DFT results

According to r2SCAN-D4//PBE0-D3(BJ), the gas-phase reaction B(vinyl)Cl2 → BHCl2 + C2H2 (remark: not checked against measurements) has a reaction enthalpy at 298 K of 218.2 kJ mol⁻¹.
At the ωB97M(2)//PBE0-D3(BJ) level, the gas-phase reaction CH3CH(CH3)NCHCHNH → CH3CHCH3 + NHCHCHN (remark: not checked against measurements) shows a reaction enthalpy at 298 K of 331.6 kJ mol⁻¹.